Formula & Symmetry & Theory & Result \\
\hline
VMo2Mn & #216 & vdW-DF3-opt2 & shear modulus (Hill average) 117.1 GPa; Young's modulus (Hill average) 304.7 GPa; elastic constant C11 469.6 GPa; elastic constant C12 147.6 GPa; elastic constant C44 94.49 GPa; Poisson's ratio (Hill average) 0.301 \\
Ag8SF6 & #148 & DFT-PBEsol & shear modulus (Hill average) 8.13 GPa; Young's modulus (Hill average) 23.54 GPa; elastic constant C11 88.17 GPa; elastic constant C12 74.14 GPa; elastic constant C13 68.90 GPa; elastic constant C33 76.99 GPa \\
RbLiCdSe2 & #119 & PET-MAD-S 1.6+D3(BJ) (machine-learned potential) & shear modulus (Hill average) 14.51 GPa; Young's modulus (Hill average) 36.57 GPa; elastic constant C11 59.16 GPa; elastic constant C12 8.70 GPa; elastic constant C13 12.78 GPa; elastic constant C33 43.39 GPa \\
InGa2BAs3P & #8 & DFT-PBEsol & shear modulus (Hill average) 44.04 GPa; Young's modulus (Hill average) 110.6 GPa; highest zone-centre vibration of the computed cell 614.2 cm⁻¹; energy of mixing from InGa2BAs4 and InGa2BP4 in the Cm structure 9.154 meV/atom; Poisson's ratio (Hill average) 0.256; Vickers hardness (empirical estimate) 6.650 GPa \\
Cs2Ag2HfSe2S2 & #5 & MACE-MPA-0 (machine-learned potential) & shear modulus (Hill average) 12.09 GPa; Young's modulus (Hill average) 30.70 GPa; highest zone-centre vibration of the computed cell 336.6 cm⁻¹; energy of mixing from Cs2Ag2HfSe4 and Cs2Ag2HfS4 in the C222 structure -1.829 meV/atom; Poisson's ratio (Hill average) 0.269; longitudinal speed of sound in a polycrystal 2.746 km/s \\
Cd2ZnS2Te & P3m1 & DFT-PBEsol & shear modulus (Hill average) 17.45 GPa; Young's modulus (Hill average) 47.30 GPa; elastic constant C11 77.76 GPa; elastic constant C12 40.12 GPa; elastic constant C13 39.05 GPa; elastic constant C33 101.4 GPa \\
CaSbN & #11 & PET-OMAD-S (machine-learned potential) & shear modulus (Hill average) 26.88 GPa; Young's modulus (Hill average) 69.04 GPa; Poisson's ratio (Hill average) 0.284; longitudinal speed of sound in a polycrystal 4.293 km/s; transverse speed of sound in a polycrystal 2.357 km/s; elastic Debye temperature 287.6 K \\
Ti3VCN3 & #160 & PET-MAD-S 1.6 (machine-learned potential) & shear modulus (Hill average) 154.1 GPa; Young's modulus (Hill average) 385.5 GPa; elastic constant C11 450.1 GPa; elastic constant C12 147.0 GPa; elastic constant C13 175.3 GPa; elastic constant C33 424.7 GPa \\
NaAg2TiF7 & Cm & DFT-PBEsol & shear modulus (Hill average) 14.01 GPa; Young's modulus (Hill average) 37.82 GPa; highest zone-centre vibration of the computed cell 535.1 cm⁻¹; Poisson's ratio (Hill average) 0.350; longitudinal speed of sound in a polycrystal 3.538 km/s; transverse speed of sound in a polycrystal 1.698 km/s \\
Rb2Na2SeTe & #99 & PET-OMat-S (machine-learned potential) & shear modulus (Hill average) 9.35 GPa; Young's modulus (Hill average) 23.64 GPa; elastic constant C11 31.81 GPa; elastic constant C12 5.81 GPa; elastic constant C13 12.45 GPa; elastic constant C33 25.60 GPa \\
ordered In0.5Al1.5O3 & #8 & SevenNet-0 (machine-learned potential) & shear modulus (Hill average) 67.31 GPa; Young's modulus (Hill average) 176.3 GPa; Poisson's ratio (Hill average) 0.310; longitudinal speed of sound in a polycrystal 7.402 km/s; transverse speed of sound in a polycrystal 3.887 km/s; elastic Debye temperature 584.2 K \\
La2CuNiSb2 & #187 & PET-OMat-S (machine-learned potential) & shear modulus (Hill average) 37.43 GPa; Young's modulus (Hill average) 96.42 GPa; elastic constant C11 136.0 GPa; elastic constant C12 68.90 GPa; elastic constant C13 49.65 GPa; elastic constant C33 93.36 GPa \\
La2NiGe3 & #25 & PET-OMat-S (machine-learned potential) & shear modulus (Hill average) 45.53 GPa; Young's modulus (Hill average) 114.0 GPa; Poisson's ratio (Hill average) 0.252; longitudinal speed of sound in a polycrystal 4.487 km/s; transverse speed of sound in a polycrystal 2.582 km/s; elastic Debye temperature 302.5 K \\
RuCo2GeSi2 & P4mm & PET-OMat-S (machine-learned potential) & shear modulus (Hill average) 46.39 GPa; Young's modulus (Hill average) 127.9 GPa; elastic constant C11 270.8 GPa; elastic constant C12 148.0 GPa; elastic constant C13 151.9 GPa; elastic constant C33 180.5 GPa \\
Cu3VSSe3 & #160 & PET-OMAD-S+D3(BJ) (machine-learned potential) & shear modulus (Hill average) 24.25 GPa; Young's modulus (Hill average) 62.17 GPa; elastic constant C11 82.15 GPa; elastic constant C12 31.53 GPa; elastic constant C13 33.38 GPa; elastic constant C33 67.49 GPa \\
RuNi2Si3 & #123 & MACE-MPA-0 (machine-learned potential) & shear modulus (Hill average) 54.03 GPa; Young's modulus (Hill average) 149.7 GPa; elastic constant C11 304.4 GPa; elastic constant C12 174.5 GPa; elastic constant C13 178.9 GPa; elastic constant C33 286.6 GPa \\